Computed values

| Crystal | System | Method | Remark | Result |
|---|---|---|---|---|
| amorphous HfO2 with 6.7 F per nm² | reaction F* + aniline → NHPh* + HF, 1.19 nm² cell | ωB97M-V//r²SCAN+rVV10 | not checked against measurements; one patch of a glass that a learned potential made; the slab has a lower form | reaction energy to the adsorbed products, relative to the separated reactants -0.26 eV; overall energy change of reaction from isolated reactants to isolated products 0.81 eV; product desorption energy 1.08 eV |
| gaseous CH2FCH2⁻ | singlet, in loosely held pieces, anion of: 2-fluoroethyl radical | ωB97X-D3(BJ) | - | zero-point energy 1.401 eV; lowest vibrational frequency in the harmonic approximation 113 cm^-1; maximum harmonic vibrational wavenumber 3190 cm^-1 |